Calculated properties

We ran RPBE//r²SCAN+rVV10 on the reaction SiMe3(NMe2) → SiMe3* + NMe2* (dissociative adsorption) on bare rutile TiO2(110) (periodic surface cell, 1.15 nm²) (remark: r2SCAN+rVV10 missed its lab check on barriers; sensitive to the slab's thickness) and found that its Ea from the adsorbed state is 1.12 eV, its transition-state energy relative to the separated reactants is 1.92 eV, its reverse activation barrier Ea(rev) is 2.04 eV and its maximum uphill energy along the reaction pathway, from any state to any later one is 1.92 eV. We ran ωB97M-V//PBE0-D3(BJ) on the gas-phase reaction Sc(dmap)3 + H2O → Sc(OH)(dmap)2 + Hdmap (dmap: 1-dimethylamino-2-propoxo) (remark: not checked against measurements; the saddle lies below the separated products; the reactants first form a complex; the barrier from the reactants' complex may be much higher) and found that its single-step enthalpy of the transition state relative to separated reactants at 298 K is -23.7 kJ mol⁻¹, its Gibbs free energy of activation at 298 K and 1 bar (one step, relative to separated reactants) is 28 kJ mol⁻¹, its Gibbs free energy of activation at 500 K and 1 bar (one step, relative to separated reactants) is 62 kJ mol⁻¹ and its Gibbs free energy of activation at 700 K and 1 bar (one step, relative to separated reactants) is 96 kJ mol⁻¹. When isolated nickel adatom on an unsupported phosphorene monolayer is calculated with HSE06 (remark: a hybrid suits the metal reservoir poorly; not checked against measurements), the neutral-state formation energy with face-centred cubic nickel as the reference phase is 0.68 eV. We ran r²SCAN on a vacancy of O next to a vacancy of O in beta-Ga2O3 in C2/m (charge 0, on the O site with 3 Ga at 1.84 to 1.94 Å, atom: O with 4 Ga at 1.93 to 2.07 Å, 3.0 Å from the defect) (remark: the vacancy's electrons may be shared out unevenly) and found that its ground-state Bader charge of O is -1.31 e and its change in O Bader charge relative to the perfect crystal is 0.00 e. We ran harmonic transition-state theory on r²SCAN+rVV10//rev-vdW-DF2 on scission of surface-bound Mo(C₆H₆)(CO)₃ into surface-bound Mo(C₆H₆)(CO)₂ and CO on Mo(110) predosed with O to 11.4 atoms/nm² (cell cross-section 1.75 nm^2) (remark: the same calculation in rev-vdW-DF2 missed its lab check on clean surfaces' barriers; the layer rearranges into a higher form than its reference, and a lower one may exist; the layer has a lower arrangement that the search missed) and found that its log10(k1/s⁻¹), forward step, T = 200 °C is 9.2, its log10(k1/s⁻¹), forward step, T = 300 °C is 9.8, its log10(k1/s⁻¹), forward step, T = 400 °C is 10.2 and its log10 of the reverse rate constant in s⁻¹ at 300 °C, per site at unit coverages is -0.2. When interstitial S in TiN in Fm-3m (S takes a site of N and pushes that atom out, under 1 bar of S2, if no compound forms) is calculated with PBEsol on rescaled r²SCAN geometries (remark: not checked against measurements; the small cell strains the interstitial, raising its energy), the log10 of the equilibrium concentration of dissolved S in atoms per host atom at 100 °C is -92.2, the log10 of the equilibrium concentration of dissolved S in atoms per host atom at 400 °C is -53.1 and the log10 of the equilibrium concentration of dissolved S in atoms per host atom at 800 °C is -34.9. When a Ga atom (with a share of the trapped electrons; neighbours O at 1.84, 1.87 and 2.29 Å; nearest metal Ga at 2.48 Å; 1.45 Å from the defect) at an O vacancy (charge 0; the missing O was bonded to 1 In and 2 Ga; nearest metals Ga at 1.4 Å, Ga at 1.7 Å, In at 2.3 Å, Ga at 3.5 Å and Zn at 3.6 Å) in amorphous multicomponent oxide with In, Ga and Zn cations in a mole ratio of 2:3:1 is calculated with r²SCAN (remark: a learned potential made the glass), the increase in s-electron count within the atomic sphere relative to the same atom without the defect is 0.14. When interstitial H next to interstitial H in h-BN in P63/mmc (at the measured lattice, charge +1, spin 1/2, about Cs symmetry, nucleus: B with 3 N at 1.44 to 1.45 Å, 3.03 Å from the atom with the most spin, mean of 2 alike) is calculated with DD-PBE0 on HSE06 geometries (remark: this charge is never the stable one), the a_iso(¹¹B) is -5.44 MHz, the ¹¹B anisotropic hyperfine constant b (A∥ = a + 2b) is 0.97 MHz, the boron-11 quadrupole coupling constant (QCC) is 3.68 MHz and the spin-up minus spin-down electron count in the atom's Voronoi cell is 0.002 electrons. We ran ωB97M-V//ωB97X-D3(BJ) on dissociative electron ionisation of an isolated Mo(CO)₅(OH₂) molecule into Mo(CO)₄(OH₂)⁺, neutral CO and 2 outgoing electrons (remark: not checked against measurements; far from the other functionals) and found that its thermochemical threshold Eth(0 K) is 8.46 eV. When Zn on Nb's site next to a vacancy of Nb in Nb in Im-3m (in the lowest form on its migration path) is calculated with PBEsol (remark: this method missed its lab check), the defect relaxation volume is -11.8 Å3. We ran ωB97X-D3(BJ) on gaseous TeMeCl⁻ (doublet, anion of: chloro(methyl)tellurium) and found that its stockholder (Hirshfeld) charge on Te is -0.24 e, its Hirshfeld charge of the methyl ligand is -0.15 e, its stockholder (Hirshfeld) charge on Cl is -0.60 e, its Hirshfeld ρs(Te) is 0.74, its Hirshfeld-partitioned spin population of the methyl fragment is 0.04 and its Hirshfeld ρs(Cl) is 0.23. When an O atom (bonded to 2 In and 1 Ga; 2.72 Å from the defect) at an O vacancy holding one H (charge -1; as H on metal; the missing O was bonded to 1 In and 2 Ga; nearest metals Ga at 1.9 Å, In at 2.0 Å, Ga at 2.7 Å, Zn at 3.1 Å and Zn at 3.3 Å) in amorphous multicomponent oxide with In, Ga and Zn cations in a mole ratio of 2:1:1 is calculated with r²SCAN (remark: not checked against measurements; a learned potential made the glass; it may ionize in a larger cell; metals trap two of the electrons, and in HSE06 such forms are almost never as stable as charge +1; without the cell's charged background, about 0.2 eV higher per unit of positive charge; with the core hole its sign may differ), the O 1s XPS binding energy shift (initial-state approximation) referenced to the mean of all O sites in the defect-free film is 0.01 eV and the initial-state O 1s core-level binding energy shift relative to the same atom in the defect-free structure is 0.25 eV. When Lu3Ni2Ge3 in Cmcm (r2SCAN structure, axes a < b < c) is calculated with PBEsol, the ρλ along the a axis at constant λ is 20.9 ×10⁻¹⁶ Ω m², the ρ₀λ product along b (constant mean free path approximation) is 27.3 ×10⁻¹⁶ Ω m², the resistivity–mean free path product for transport along c, constant-λ approximation is 44.1 ×10⁻¹⁶ Ω m² and the resistivity × mean free path (constant MFP, based on direction-averaged conductivity) is 28.0 ×10⁻¹⁶ Ω m². We ran ωB97X-D3(BJ) on gaseous Sb(vinyl) (name: vinylantimony) and found that its zero point energy (ZPE) is 1.124 eV, its lowest normal-mode frequency (harmonic) is 248 cm⁻¹ and its highest harmonic vibrational frequency is 3220 cm⁻¹. When polar orthorhombic (Pca21) HfO2 with In on 6.25% of the cation sites and compensating vacancies on 1.56% of the O sites (stress-free, one quasi-random Hf30In2O63 cell, single domain, axis 1 the long one and 3 along the polarization as counted from fluorite) is calculated with HSE06 (remark: not checked against measurements), the piezoelectric strain constant d33 is -1.3 pm/V, the piezoelectric strain constant d31 is -3.7 pm/V, the piezoelectric strain constant d32 is -1.2 pm/V, the piezoelectric strain constant d15 is -2.6 pm/V, the piezoelectric strain constant d24 is 5.5 pm/V and the d33,f (clamped film, along c) is -2.70 pm/V. We ran scalar-relativistic PBE0 on a free pair of neutral technetium atoms (lowest state found, referenced to the free atoms) (remark: not checked against measurements) and found that its interaction potential at an internuclear distance of 0.7 Å is 894.1 eV, its interaction potential at an internuclear distance of 0.8 Å is 523.3 eV, its interaction potential at an internuclear distance of 0.9 Å is 303.4 eV, its interaction potential at an internuclear distance of 1 Å is 177.5 eV, its interaction potential at an internuclear distance of 1.1 Å is 104.3 eV and its interaction potential at an internuclear distance of 1.2 Å is 60.33 eV. We ran PBEsol on Co in P6₃/mmc ([21̄1̄0] tensile test at a constant confining pressure of 4 GPa, other stresses relaxed, stress and strain measured from the hydrostatically compressed state) and found that its dilatation at 10% applied strain in tension is 2.8 %. When LuNiGa₂ intermetallic in Cmcm (r2SCAN-optimized geometry with lattice parameters a < c < b) is calculated with HSE06 + Boltzmann transport with a constant relaxation time (remark: the same calculation in r2SCAN missed its lab check on Hall coefficients for a constant mean free path), the low-field ordinary Hall constant at 295 K for a field applied along the a direction (positive if hole-like) is 1.66 ×10⁻¹⁰ m³/C, the initial slope dρ_H/dB of the ordinary Hall resistivity for B ∥ b at 295 K (negative if electron-like) is 5.71 ×10⁻¹⁰ m³/C, the low-field ordinary Hall coeff. (295 K, B ∥ c, n-type negative) is 3.63 ×10⁻¹⁰ m³/C and the orientation-averaged normal Hall coefficient at 295 K (low field, negative for n-type conduction) is 3.67 ×10⁻¹⁰ m³/C. We ran ωB97X-D3(BJ) on gaseous Pd(OAc)2⁺ (doublet, cation of: bis(acetato)palladium) and found that its stockholder (Hirshfeld) charge on Pd is 1.08 e, its Hirshfeld charge on each acetato ligand is -0.04 e, its Hirshfeld ρs(Pd) is 0.88 and its Hirshfeld spin population on each acetato ligand is 0.06. We ran r²SCAN on HSE06 geometries on the Cr–C complex (Crᵢ–C_{Si}) in c-Si (charge 0, spin 2, about Cs symmetry, nucleus: Si with 4 Si at 2.31 to 2.39 Å and 1 Cr at 2.57 Å, 2.57 Å from the atom with the most spin) (remark: the isotropic part lacks core polarization) and found that its ²⁹Si isotropic hyperfine coupling constant is 7.36 MHz and its axial spin-dipolar term b of the ²⁹Si A-tensor (A∥ = a_iso + 2b) is 0.43 MHz. When the gas-phase electron-impact dissociative ionization FeCl₂(CO) + e⁻ → CO⁺ + FeCl₂ + 2e⁻ is calculated with r²SCAN-D4//ωB97X-D3(BJ) (remark: not checked against measurements), the thermochemical threshold Eth(0 K) is 14.59 eV. We ran r²SCAN-D4//ωB97X-D3(BJ) on the gas-phase dissociation Hf(MeCp)Me(OMe) → HfMe(OMe) + MeCp (remark: not checked against measurements) and found that its bond dissociation energy at 0 K is 4.64 eV. We ran r²SCAN + Boltzmann transport with a constant mean free path on LaNiAsO in P4/nmm (r2SCAN-relaxed structure) (remark: this method missed its lab check; the mean Hall coefficient's sign depends on the scattering that is assumed; the bands' parts of the mean Hall coefficient nearly cancel, so unequal scattering could change even its sign; so anisotropic that a polycrystal's value can lie far from the mean; numerically unsure, as it hardly conducts in one direction) and found that its low-field ordinary Hall constant at 295 K for a field applied along the a direction (positive if hole-like) is 0.911 ×10⁻¹⁰ m³/C, its low-field ordinary Hall coeff. (295 K, B ∥ c, n-type negative) is -0.960 ×10⁻¹⁰ m³/C and its orientation-averaged normal Hall coefficient at 295 K (low field, negative for n-type conduction) is 0.287 ×10⁻¹⁰ m³/C. When the aqueous conversion of [GaF2(OH)(H2O)3] (octahedral, singlet) to [GaF2(OH)(H2O)] (tetrahedral, singlet) (water gained or lost referenced to the liquid) is calculated with PBE0-D3(BJ)/SMD//B3LYP-D4 with no outer waters (remark: not checked against measurements), the ΔG°(25 °C) is -13.0 kJ mol⁻¹. We ran rev-vdW-DF2 on Ni(CH3N(CH3)CH2C(CH3)O)(dmap) adsorbed on Al/Ni-terminated NiAl(110) (dmap: 1-dimethylamino-2-propoxide) and found that its d(Ni_ads–Al_surf), shortest is 2.52 angstrom, its nearest-neighbour distance from adsorbate Ni to surface Ni is 2.52 angstrom, its d(O_ads–Al_surf), shortest is 1.86 angstrom, its d(C_ads–Ni_surf), shortest is 2.06 angstrom, its d(N_ads–Al_surf), shortest is 2.21 angstrom and its longest C–C bond in the adsorbed species is 1.54 angstrom. We ran one-shot HSE06 on r²SCAN+rVV10 orbitals and geometries on a Pca2_1 HfO₂ (101) slab in vacuum (8 cation layers) (c-axis polarization, per 36 Å² cell: 1 extra F⁻ on the positive side, 1 F in place of O on the negative side) (remark: not checked against measurements) and found that its surface energy γ (mean of both faces, relative to the crystal and free HF and H2O at 0 K) is 1.0 J/m^2, its ΔE vs. bulk m-phase (P21/c) and free HF and H₂O at 0 K is 364.1 meV per cation, its E(parent bulk) − E(monoclinic P21/c bulk) is 71.9 meV per cation, its reaction energy ΔEr of the bare film with HF, releasing H₂O, per pair of charges placed on the faces (negative if exothermic) is -4.099 eV and its ionisation energy change ΔIE from the bare film (bulk band-edge reference, two-face average) is 0.61 eV. When the (31-41) twin boundary in hcp Zr is calculated with r²SCAN (remark: not checked against measurements), the W_sep (perfect crystal, cleaved on the boundary planes) is 3.60 J/m^2. When gaseous As(OEt)⁺ (doublet, cation of: ethoxoarsenic) is calculated with ωB97X-D3(BJ), the arsenic–oxygen distance is 1.661 angstrom. When the gas-phase dissociative ionization e⁻ + Ta(NMe2)5 → Ta(NMe2)4 + NMe2⁺ + 2 e⁻ is calculated with B2GP-PLYP-D3(BJ)//ωB97X-D3(BJ) (remark: not checked against measurements; a ground state's spin is unsure; the ion is taken intact, though it has a lower isomer), the thermochemical threshold Eth(0 K) is 11.86 eV. When a La atom occupying a Ge lattice site in alpha-GeSe in Pnma is calculated with DD-RSH-CAM + a hydrogenic model with r²SCAN's band mass (remark: less sure for a partly filled d or f shell; this method missed its lab check), the (+1/0) defect level above the top of the valence band is 1.29 eV and the (+1/0) defect level below the bottom of the conduction band is 0.01 eV. When gaseous SI (name: sulfur monoiodide) is calculated with ωB97M-V//ωB97X-D3(BJ) (remark: not checked against measurements), the vertical ionisation energy (VIE) is 9.12 eV, the EA_v is 2.45 eV, the EA (adiabatic) is 2.55 eV and the anion vertical electron detachment energy (VEDE) is 2.60 eV. When C on Al's site next to interstitial O in α-Al2O3 in R-3c (charge -3, C1 symmetry, local vibrational mode: the 2nd highest of 3, mainly a stretch of O-C) is calculated with r²SCAN (remark: its lab check passed, but had no case like this), the harmonic frequency is 1553 cm⁻¹, the harmonic frequency with ¹³C substituted for ¹²C at the defect C atom is 1515 cm⁻¹, the harmonic wavenumber after ¹⁶O → ¹⁸O isotopic substitution of the defect's oxygen is 1550 cm⁻¹ and the harmonic frequency ω with an O atom 1.27 Å away from the defect's C labeled as ¹⁸O instead of ¹⁶O is 1525 cm⁻¹.